DFT results

DFT-LDA gives the (110) facet of Sc2Cu2Sn in Cmmm (11.8-Å-thick slab) a density of states within about 0.2 eV of the Fermi level of 0.769 states/eV per atom.
HSE gives the (100) surface of AgZnGa in I4mm (12.1 Å film) (remark: doubtful: it includes the strain energy of another functional's geometry) a surface energy of 0.7 J/m².
r²SCAN+SOC predicts that Hf2InC in R3m (remark: doubtful: it includes the strain energy of another functional's geometry) has a formation energy of -0.8 eV per atom.
r²SCAN predicts that the (11-20) facet of YAlCO in P6_3mc (5.1-Å-thick slab) has an ionization energy of 3.5 eV.
r²SCAN gives the (10-10) surface of La3Pd2CuIn3 in P-62m (6.6 Å film) a density of states within about 0.2 eV of the Fermi level of 0.731 states/eV per atom.
r²SCAN predicts that the (010) facet of InAl2N3 in Cc (14.6-Å-thick slab) has a calculated band gap of 1.8 eV.
HSE predicts that a neutral gold-on-phosphorus antisite defect (AuP) in Ba6PtAu2P in R3 (40-atom supercell, referenced to the pure elements) (remark: doubtful: it includes the strain energy of another functional's geometry) has a formation energy of 0.7 eV.
r²SCAN predicts that Cu2ZnSiS2Te2 in Fmm2 has a volume of 22 Å³ per atom.
HSE gives a silicon-on-arsenic substitution (SiAs) in Sr2Cr3As2O2 in C2 (substitution level 1/8) (remark: doubtful: it includes the strain energy of another functional's geometry) a substitution energy of 1.7 eV.
HISS gives the (001) facet of Ag2ZnF5 in Cmcm (15.9-Å-thick slab) (remark: doubtful: it includes the strain energy of another functional's geometry) a surface energy of 0.2 J/m².
GGA-PBEsol gives a thin (110)-oriented layer of Zr3Te (thickness ≈ 10 Å, S substituted for the outermost Te) a density of states within about 0.2 eV of the Fermi level of 1.319 states/eV per atom.
r²SCAN gives the (110) facet of Ta3MnRu2 in P4/mmm (4.3-Å-thick slab) a surface energy of 2.5 J/m².